First-principles data

| formula | symmetry | functional | result |
|---|---|---|---|
| Fe₃TiP₆O₂₄ | #146 | HSE06 | largest sphere-integrated Fe moment magnitude 4.09 μB; largest sphere-integrated O moment magnitude 0.38 μB |
| CuS₂BrO₈ | #12 | HSE06 | largest sphere-integrated Cu moment magnitude 0.80 μB; largest sphere-integrated Br moment magnitude 0.21 μB; largest sphere-integrated O moment magnitude 0.15 μB |
| MnGeO₄ | #109 | HSE06 | largest sphere-integrated Mn moment magnitude 2.61 μB |
| CoMgSrF₆ | #163 | HSE06 | largest sphere-integrated Co moment magnitude 2.66 μB |
| BaFe(PO4)F2 | P21/c | HSE06 | largest sphere-integrated Fe moment magnitude 4.08 μB |
| Mo₂OCl₈ | #12 | HSE06 | largest sphere-integrated Mo moment magnitude 0.51 μB; largest sphere-integrated O moment magnitude 0.21 μB |
| CoAgRbCl₄ | #11 | HSE06 | largest sphere-integrated Co moment magnitude 2.58 μB |
| K2NiBr5 | P4/mmm | HSE06 | largest sphere-integrated Ni moment magnitude 1.29 μB |